Computed values

Compound, Space group, Method, RI, Refractive index anisotropy (Δn)
hexagonal Pm3AgSnS7, P6_3, "r²SCAN, of the electrons alone, at long wavelengths", 2.666, 0.007